{"formula": "La2Pd3Al", "sg": "P63/mmc", "xc": "DFT (r2SCAN)", "shortest Pd–Al distance [Å]": 2.68, "shortest La–Pd distance [Å]": 3.12}
{"formula": "CeGa2Al2", "sg": "I4/mmm", "xc": "DFT (r2SCAN)", "distance between nearest gallium atoms [Å]": 2.51, "shortest Ga–Al distance [Å]": 2.60, "shortest Ce–Ga distance [Å]": 3.24}
{"formula": "C₃H₁₄AgClN₆OS₃", "sg": "P1̄, triclinic", "xc": "r2SCAN+rVV10", "shortest O–H distance [Å]": 0.98, "shortest N–H distance [Å]": 1.01, "shortest C–N distance [Å]": 1.32, "shortest C–S distance [Å]": 1.71, "shortest H–Cl distance [Å]": 2.26, "shortest Ag–S distance [Å]": 2.51}
{"formula": "Ca₃IrAg", "sg": "Fmmm, orthorhombic", "xc": "DFT (r2SCAN)", "distance between nearest silver atoms [Å]": 2.65, "shortest Ca–Ir distance [Å]": 2.86}